HSE06 gives arsenic replacing phosphorus (3-fold site) in Au2P3 (No. 12) (dopant: As, 5.56%) a calculated energy of the lowest unoccupied state relative to the highest occupied state of 0.104 eV.